Calculated properties

elementary step N<sub>2</sub>H<sub>4</sub>* → NH<sub>2</sub>NH* + H* on the Rh(111) surface precovered by 2.5 Me-amd nm⁻², 1.57 nm² cell, Me-amd: N,N'-dimethylacetamidinate by harmonic transition-state theory on r²SCAN+rVV10//rev-vdW-DF2 (remark: the same calculation in rev-vdW-DF2 missed its lab check on clean surfaces' barriers; any barrier to entering the layer is left out; the slab's lower magnetic state isn't used) → log10 of the reactive sticking probability at 300 °C, assuming no blocking by the layer 0.0
gaseous Y(EtCp)2, name: bis(ethylcyclopentadienyl)yttrium by G0W0@ωB97X-D3(BJ)//ωB97X-D3(BJ) (remark: not checked against measurements) → electron binding energy of occupied level 19, numbered downward from the highest with degenerate levels taken together 24.6 eV, electron binding energy of occupied level 20, numbered downward from the highest with degenerate levels taken together 26.5 eV, electron binding energy of occupied level 21, numbered downward from the highest with degenerate levels taken together 31.3 eV
adlayer of NH<sub>2</sub> on Al-terminated D023-ZrAl<sub>3</sub>(110), 1.47 nm² cell by rev-vdW-DF2 (remark: not checked against measurements; the surface itself rearranges; lies above a mixture of thinner and denser layers in rev-vdW-DF2) → adlayer formation energy per adsorbate at 8.2/nm², with gaseous NH<sub>3</sub> and H<sub>2</sub> as reference states -0.85 eV
amorphous In-Ga-Zn oxide (In:Ga:Zn = 2:1:2), Ga atom (bonded to 4 O at 1.84 to 1.89 Å), defect-free, quenched sample 5 by LAK on r²SCAN geometries (remark: such values missed their lab check; a learned potential made the glass) → ⁷¹Ga quadrupole coupling C_Q (eQV_zz/h) 27.0 MHz
orthorhombic TiSi (Pnma, no. 62), solute Ga atoms, rich limits set by the pure elements or spontaneous vacancies, ignoring other compounds by optB86b-vdW on r²SCAN geometries (remark: not checked against measurements) → equilibrium interstitial diffusion activation energy Q in the Ti-rich limit, measured from its lowest-energy site 6.89 eV, equilibrium interstitial diffusion activation energy Q in the Si-rich limit, measured from its lowest-energy site 5.35 eV
dissociation of adsorbed Zn(C<sub>2</sub>H<sub>5</sub>)F into adsorbed Zn(C<sub>2</sub>H<sub>5</sub>) and F on Pt(111) by harmonic transition-state theory on r²SCAN+rVV10//rev-vdW-DF2 (remark: the same calculation in rev-vdW-DF2 missed its lab check on barriers) → log10 of the forward rate coefficient in s⁻¹ at 200 °C 8.1, log10 of the forward rate coefficient in s⁻¹ at 300 °C 8.9, log10 of the forward rate coefficient in s⁻¹ at 400 °C 9.5, log10(k<sub>rev</sub>/s⁻¹) at 300 °C, per site at unit coverages 11.8, common logarithm of the reaction probability per molecule striking the surface from the gas at 300 °C 0.0
proton-transfer transition state of the gas-phase ligand exchange Zn(C<sub>2</sub>H<sub>5</sub>)<sub>2</sub> + (CH<sub>3</sub>)<sub>3</sub>CNH<sub>2</sub> → Zn((CH<sub>3</sub>)<sub>3</sub>CNH)(C<sub>2</sub>H<sub>5</sub>) + C<sub>2</sub>H<sub>6</sub>, singlet path by ωB97X-D3(BJ) → length of the forming H–C bond 1.47 Å, Mayer's bond order for the nascent hydrogen-carbon bond 0.46
hydroxylated α-cristobalite SiO<sub>2</sub>(101) (single silanols, 4.9 OH/nm²), gain peak (mostly the bend of OH bonded to Hf and Si) in the infrared difference spectrum (after less before, reacting groups only, field normal to the surface, 20 cm-1 line width) of the step O-HfCl3* + iPrOH → O-HfCl2(OiPr)* + HCl (earlier: HfCl4 binds at O-H and loses Cl as HCl), 1.6 nm² cell by r²SCAN+rVV10 (remark: not checked against measurements; the product may have lower forms) → IR intensity gain per cell, expressed as a single line of equal peak height 140 km/mol
reaction 1/2 [Cu(Me-amd)]2(g) + 5/2 H2O2(g) → Cu(s) + CH3NC(CH3)NCO(g) + 4 H2O(g), Me-amd: N,N'-dimethylacetamidinate by ωB97M-V with measured sublimation enthalpies (remark: this method missed its lab check) → enthalpy of reaction at 298 K -7.70 eV
MFM capacitor at 0 V (ferroelectric: Pca21 Hf<sub>0.5</sub>Zr<sub>0.5</sub>O<sub>2</sub> (111), both electrodes: Pt (111)), 6 cation planes thick, ordered alloy, fcc Pt strained to fit the film, abrupt single-domain model, polarization counted from cubic fluorite, with 1/2 H added for each outermost cation at its top interface, polarized away from the top interface by r²SCAN+rVV10 (remark: not checked against measurements; an electrode reconstructed in the reference capacitor) → Φ<sub>n</sub>(top interface) − Φ<sub>n</sub>(stoichiometric top interface) -0.32 eV
monoclinic BiSbTe<sub>3</sub> (P2/m, no. 10), Nb<sub>Sb</sub> center, an ordered alloy by r²SCAN+rVV10 → minimum Nb–Te interatomic distance in charge state -1 2.86 Å, off-center displacement of Nb (charge state -1) 0.11 Å
cubic GaP (F-43m, no. 216), Si dopant on the P sublattice at the Ga-core Lomer dislocation (pure edge), Burgers vector 1/2⟨110⟩, line along ⟨110⟩, glide plane (001), core structure: 5/7 ring, one defect per 15.4 Å of line by HSE06 on r²SCAN geometries (remark: not checked against measurements; includes the potential of a charged line, which depends on the cell; the crystal between the cell's cores is strongly sheared) → +1/-1 charge-state transition energy at the dislocation core, referenced to the bulk valence band edge 0.71 eV
amorphous In-Ga-Zn-O (In:Ga:Zn = 1:1:2), O atom (of a hydroxyl; neighbours Zn at 1.96 Å (which has 4 O), Zn at 2.00 Å (5 O), In at 2.29 Å (6 O); H at 1.020 Å; 1.02 Å from the defect) at interstitial H (charge +1; as a hydroxyl; nearest metals Zn at 2.4 Å, Zn at 2.4 Å, Zn at 2.5 Å, In at 2.7 Å and Zn at 2.8 Å) by r²SCAN with half a core hole (remark: such values missed their lab check; a learned potential made the glass; includes a lasting rearrangement of the glass) → O K-edge NEXAFS onset shift referenced to the same atom without the defect 1.43 eV, O K-edge absorption centroid shift relative to the same atom without the defect 1.48 eV
Ge(110), with one H on each top Ge atom, etch step (*Ge)(*GeH)2GeBr + H2O(g) → (*Ge)(*GeH)GeBr(OH) + *GeH2 (H2O breaking the Ge-Ge chain bond), 1.36 nm² cell by r²SCAN+rVV10 (remark: this method missed its lab check on barriers) → ΔE‡ relative to the adsorbed reactants 2.57 eV, transition-state energy relative to the separated reactants 2.34 eV, reverse barrier 1.07 eV
Hf-doped Zn<sub>2</sub>SnO<sub>4</sub> (P<sub>4122</sub>), 12.5% Hf_Sn, 1.5×10²¹ cm⁻³, periodic array of neutral dopants, at the undoped r2SCAN lattice, no spin-orbit coupling by TASK on r²SCAN geometries (remark: not checked against measurements) → shift of the valence band maximum on doping, referenced to the host atomic cores -0.013 eV, VBM spectral weight 99 %, Hf character of the VBM 0.1 %, change in CBM energy due to doping, with the host atom cores as reference 0.158 eV, CBM spectral weight 96 %, atom-projected weight of Hf at the conduction band edge E<sub>C</sub> 0.9 %
wurtzite GaN (P63mc), Li on Ga's site next to interstitial Be, charge +1, spin 1/2, about Cs symmetry, nucleus: Ga with 4 N at 1.93 to 1.95 Å, 1.95 Å from the atom with the most spin, mean of 2 alike by HSE06 hybrid DFT → e²qQ/h for ⁶⁹Ga 15.3 MHz, electric field gradient asymmetry parameter 0.24, Voronoi spin population of the atom -0.007 electrons, s-orbital spin population in the atom's PAW sphere -0.006 electrons, p-orbital spin population in the atom's PAW sphere -0.012 electrons, d-projected spin magnetization within the atom's PAW sphere 0.009 electrons
prereaction complex for the ligand exchange Ti(C<sub>2</sub>H<sub>5</sub>)Cl<sub>3</sub>(g) + Zn(C<sub>2</sub>H<sub>5</sub>)<sub>2</sub>(g) → Ti(C<sub>2</sub>H<sub>5</sub>)<sub>2</sub>Cl<sub>2</sub>(g) + Zn(C<sub>2</sub>H<sub>5</sub>)Cl(g), singlet by r²SCAN-D4//ωB97X-D3(BJ) (remark: not checked against measurements) → H<sub>rel</sub> (298 K, separated reactants as zero) -4.3 kJ mol⁻¹
all-amorphous Al<sub>2</sub>O<sub>3</sub>-on-InGa<sub>3</sub>Zn<sub>2</sub>O<sub>8</sub> stack, Al atom (bonded to 4 O at 1.79 to 2.11 Å and 1 N at 1.84 Å; bonded to the added N; 3.6 Å into the amorphous Al2O3 from the interface) at an O vacancy with added N (charge -1; 5.4 Å into the amorphous Al2O3 from the interface) in a stack by HSE06 hybrid DFT (remark: one small model of the interface; includes a wider rearrangement of the stack) → ground-state IAO charge of Al 1.25 e
a-HfSiO<sub>4</sub>, reaction Si-O + HBr → Si-Br + H-O of one molecule with one Si-O bond, at the bond with the lowest transition state found by r²SCAN+rVV10 (remark: barely checked against measurements; a learned potential made the glass; probably about 0.2 eV too low, to judge by coupled cluster on molecules; the search is unsure in glasses with a metal; the molecule may have easier ways to react; counts from a state in which the molecule or bond has already parted; the attacked bond doesn't fully break; a higher saddle may lie on the way; the molecule is no longer intact at the start) → energy barrier relative to the most stable pre-reaction complex at the bond 0.55 eV
V_Ga near the interface of HfO<sub>2</sub> with the (0001) face of GaN, 0.9 Å into the GaN from interface 1, the Ga face, (0001), of GaN against HfO2, at a site bonded to 3 N + 1 O by TASK (remark: one site in one model; includes a wider rearrangement of the stack; the same calculation in HSE06 missed its lab check) → effective Hubbard correlation energy U of the defect at charge -1 0.62 eV
cubic Y<sub>2</sub>O<sub>3</sub>, nearest-neighbor v<sub>O</sub>–N<sub>O</sub> pair, charge +2, spin 1/2, about C1 symmetry, nucleus: O with 4 Y at 2.24 to 2.34 Å, 2.89 Å from the atom with the most spin by HSE06 hybrid DFT → isotropic part of the ¹⁷O hyperfine tensor -6.32 MHz, anisotropic part b of the ¹⁷O hyperfine interaction (A∥ = a<sub>iso</sub> + 2b) -5.44 MHz, quadrupolar coupling constant χ of oxygen-17 0.79 MHz, electric field gradient asymmetry parameter 0.38, Voronoi spin population of the atom 0.031 electrons, s-orbital spin population in the atom's PAW sphere 0.001 electrons
Si(001)/SiO<sub>2</sub> interface, model 2, Si dangling bond (backed by three Si, a model of the Pb1 centre) near the interface, 1.1 Å into the Si from interface 2, total charge 0, reaction: Si• + HF → Si-F + H by r²SCAN + transition-state theory with a kT/h prefactor (remark: one path at one site in one model; the released atom ends up bonded, not free; an end point may not be fully relaxed; the products have a lower arrangement; not checked against measurements) → log10 of the ZPE-corrected reverse rate constant in s⁻¹ at 125 °C -4.7, log10 of the ZPE-corrected reverse rate constant in s⁻¹ at 400 °C 2.7
substitutional Rh at the Nb site 1.2 Å below the Si-terminated NbSi<sub>2</sub>(10-12) surface by rev-vdW-DF2 (remark: this method missed its lab check on pure metals) → ΔE<sub>sub</sub> (Rh from Rh(s), Nb to Nb(s)) -0.06 eV, impurity segregation energy, E(this site) − E(same site type 4.1 Å deep) -0.95 eV
AlN, nearest-neighbor v<sub>N</sub>–Hf<sub>Al</sub> pair, in its lowest form at each charge by r2SCAN meta-GGA (remark: not checked against measurements) → minimum principal component of the elastic dipole tensor, charge state +1, Fermi level at the valence band maximum (positive for expansion) 2.8 eV, intermediate principal value of the force dipole tensor (elastic dipole, positive for dilation of the crystal) in the +1 charge state, E<sub>F</sub> at the valence band top 8.6 eV, maximum principal elastic dipole, charge +1, E<sub>F</sub> − E<sub>VBM</sub> = 0 (positive for expansion) 9.7 eV
gaseous RhCl2(NH2), name: amidodichlororhodium by G0W0@ωB97X-D3(BJ)//ωB97X-D3(BJ) (remark: not checked against measurements; a ground state's spin is unsure) → electron binding energy of occupied level 1, numbered downward from the highest with degenerate levels taken together 9.3 eV, electron binding energy of occupied level 2, numbered downward from the highest with degenerate levels taken together 9.3 eV, electron binding energy of occupied level 3, numbered downward from the highest with degenerate levels taken together 10.2 eV, electron binding energy of occupied level 4, numbered downward from the highest with degenerate levels taken together 11.1 eV, electron binding energy of occupied level 5, numbered downward from the highest with degenerate levels taken together 11.9 eV, electron binding energy of occupied level 6, numbered downward from the highest with degenerate levels taken together 12.0 eV
polar orthorhombic (Pca21) ZrO2 with Y on 6.25% of the cation sites and Cl on 3.12% of the anion sites, stress-free, one quasi-random Zr30Y2O62Cl2 cell, single domain, axis 1 the long one and 3 along the polarization as counted from fluorite by r²SCAN+rVV10 (remark: not checked against measurements) → e33 -1.96 C/m², e31 -1.72 C/m², e32 -2.07 C/m², e15 -0.26 C/m², e24 0.66 C/m²
4H-SiC, nearest-neighbor P<sub>Si</sub>–As<sub>Si</sub> pair, in its lowest form at each charge by DD-r²SCAN (remark: not checked against measurements) → minimum principal component of the elastic dipole tensor for q = 0 (positive = expansive) 3.1 eV, intermediate principal elastic dipole component, charge 0 (sign convention: positive = expansive) 4.3 eV, largest principal value of the elastic dipole tensor in charge state 0 (positive for lattice expansion) 17.4 eV
HfC (Fm-3m), Fe migration by the vacancy mechanism, on C's site, paired with a vacancy of C by r2SCAN meta-GGA (remark: not checked against measurements; activation energies built on it missed their lab check) → migration barrier in all three dimensions 2.85 eV, energy of the highest solute–vacancy exchange transition state above the lowest-energy solute–vacancy pair 0.46 eV
vacant O site near the boundary between non-crystalline SiO<sub>2</sub> and non-crystalline InGaZnO<sub>4</sub> (model 2), 6.6 Å into the amorphous InGaZnO4 from interface 1 by HSE06 hybrid DFT (remark: one site in one model; shallow levels aren't counted; the defect moves or rebonds away from this site; a lower structure may be missing) → lowest-formation-energy charge state across the whole amorphous InGaZnO<sub>4</sub> band gap 2 e
amorphous Al<sub>2</sub>O<sub>3</sub> surface at a coverage of 7.2 OH per nm², C atom (bonded to 3 H and C; 2.6 Å above the adsorbate-free surface's top heavy atom) of intact adsorbed Zr(NEtMe)4, coverage 0.45 per nm² by r²SCAN ΔSCF on r²SCAN+rVV10 geometries (remark: its lab check passed, but had no case like this; one small patch, and a learned potential made the glass; the surface is metastable, as it has a lower form; at best metastable, as a reacted form is lower; a bond of the surface opens) → C 1s binding energy (referenced to the vacuum level of the adsorbate-free surface, calibrated to one measured line) 289.71 eV
monoclinic ZrO<sub>2</sub> (P2<sub>1</sub>/c, no. 14), vanadium atom occupying a Zr lattice site, in its lowest form at each charge by DD-r²SCAN (remark: the supercell may bias an open shell's anisotropy; not checked against measurements) → rate of change of the formation energy with equibiaxial tensile strain in (001), charge -1, Fermi level at the top of the valence band 36 meV/%, linear coefficient of E<sub>f</sub>(ε) for uniaxial stress in the [100] direction, ε > 0 in tension, charge state -1, ε<sub>F</sub> at the VBM -30 meV/%
MoN (Pnma), interstitial C, most stable site, C takes a site of N and pushes that atom out, C next to 6 Mo, host N displaced off the lattice sites, C taken from CH4 with release of H2 by r2SCAN meta-GGA (remark: not checked against measurements; the defect's cell may have distorted, which slightly raises its energy) → solution energy E<sub>sol</sub> excluding zero-point energy 4.64 eV, E<sub>sol</sub> (with ZPE) 4.09 eV